DFT results

At the DFT-PBEsol level, a neutral Cd interstitial in CdO (P63mc) (32-atom cell, O-rich) shows a formation energy of 3.68 eV.